formula	symmetry	theory	remark	result
Co3Ni2Si5	P4/mmm	PET-OMat-S (machine-learned potential)	-	c44 58.36 GPa; Poisson's ratio from the Hill-averaged bulk and shear moduli 0.426
CsPb2F5	I4/mmm	DFT-PBEsol	-	c44 -1.79 GPa
NaTaN2	I-42d	PET-MAD-S 1.6 (machine-learned potential)	-	c44 47.91 GPa; Poisson's ratio from the Hill-averaged bulk and shear moduli 0.276; polycrystalline P-wave velocity 4.153 km s⁻¹; transverse elastic wave velocity in the polycrystal 2.310 km s⁻¹; Debye temperature from elastic constants 305.3 K
Ru5Ni2	R-3m	PET-OMat-S (machine-learned potential)	-	c44 115.7 GPa; Poisson's ratio from the Hill-averaged bulk and shear moduli 0.274; polycrystalline P-wave velocity 6.203 km s⁻¹; transverse elastic wave velocity in the polycrystal 3.461 km s⁻¹; Debye temperature from elastic constants 486.4 K
NaHg2GaO4	I-42m	MACE-MPA-0+D3(BJ) (machine-learned potential)	-	c44 29.61 GPa; Poisson's ratio from the Hill-averaged bulk and shear moduli 0.399; polycrystalline P-wave velocity 3.584 km s⁻¹; transverse elastic wave velocity in the polycrystal 1.467 km s⁻¹; Debye temperature from elastic constants 197.7 K
Y2MnAsO8	I-4m2	PET-OMat-S (machine-learned potential)	-	c44 57.26 GPa; Poisson's ratio from the Hill-averaged bulk and shear moduli 0.308; polycrystalline P-wave velocity 6.529 km s⁻¹; transverse elastic wave velocity in the polycrystal 3.436 km s⁻¹; Debye temperature from elastic constants 480.6 K
Ag12In2Sn	I4/m	PET-OMat-S (machine-learned potential)	-	c44 34.39 GPa; largest normal-mode wavenumber at the simulation cell's Brillouin-zone center 133.2 cm^-1; E_mix (ref. Ag4In and Ag4Sn, both I4/m) 2.002 meV per atom; Poisson's ratio from the Hill-averaged bulk and shear moduli 0.400; polycrystalline P-wave velocity 3.282 km s⁻¹; transverse elastic wave velocity in the polycrystal 1.339 km s⁻¹
Na2TlPS4	I-42m	PET-OMat-S (machine-learned potential)	doubtful: the cell is unstable against strain in DFT	c44 9.33 GPa; Poisson's ratio from the Hill-averaged bulk and shear moduli 0.390; polycrystalline P-wave velocity 3.122 km s⁻¹; transverse elastic wave velocity in the polycrystal 1.326 km s⁻¹; Debye temperature from elastic constants 151.0 K
Sc6AgTe2	P-62m	PET-OMat-S (machine-learned potential)	-	c44 49.36 GPa; Poisson's ratio from the Hill-averaged bulk and shear moduli 0.295; polycrystalline P-wave velocity 4.746 km s⁻¹; transverse elastic wave velocity in the polycrystal 2.557 km s⁻¹; Debye temperature from elastic constants 299.4 K
rhombohedral tungsten disulphide	-	GFN1-xTB (tight binding)	doubtful: it relaxed to a cell whose proportions differ from the given one's by over 8%	c44 14.48 GPa; Poisson's ratio from the Hill-averaged bulk and shear moduli 0.243
Fr4K2ICl5	P-3m1	PET-MAD-S 1.6 (machine-learned potential)	-	c44 7.57 GPa; largest normal-mode wavenumber at the simulation cell's Brillouin-zone center 154.5 cm^-1; E_mix (ref. Fr2KI3 and Fr2KCl3, both P-3m1) 8.862 meV per atom; Poisson's ratio from the Hill-averaged bulk and shear moduli 0.320; polycrystalline P-wave velocity 2.238 km s⁻¹; transverse elastic wave velocity in the polycrystal 1.151 km s⁻¹
RuRhPt2Al4	P4mm	PET-MAD-S 1.6 (machine-learned potential)	-	c44 106.0 GPa; Poisson's ratio from the Hill-averaged bulk and shear moduli 0.319
RhPt2Sn4	R-3m	PET-OMAD-S (machine-learned potential)	-	c44 49.88 GPa; Poisson's ratio from the Hill-averaged bulk and shear moduli 0.361; polycrystalline P-wave velocity 3.885 km s⁻¹; transverse elastic wave velocity in the polycrystal 1.814 km s⁻¹; Debye temperature from elastic constants 222.0 K
Pd2Au7	P-31m	PET-OMAD-S (machine-learned potential)	-	c44 28.45 GPa; Poisson's ratio from the Hill-averaged bulk and shear moduli 0.415; polycrystalline P-wave velocity 3.440 km s⁻¹; transverse elastic wave velocity in the polycrystal 1.310 km s⁻¹; Debye temperature from elastic constants 174.3 K
Ta2Co2AlSb	I-42d	SevenNet-l3i5 (machine-learned potential)	-	c44 36.64 GPa; Poisson's ratio from the Hill-averaged bulk and shear moduli 0.362; polycrystalline P-wave velocity 4.567 km s⁻¹; transverse elastic wave velocity in the polycrystal 2.126 km s⁻¹; Debye temperature from elastic constants 277.0 K
Sr2AgCuO4	P4/mmm	SevenNet-0 (machine-learned potential)	-	c44 29.31 GPa; Poisson's ratio from the Hill-averaged bulk and shear moduli 0.282; polycrystalline P-wave velocity 4.984 km s⁻¹; transverse elastic wave velocity in the polycrystal 2.746 km s⁻¹; Debye temperature from elastic constants 373.7 K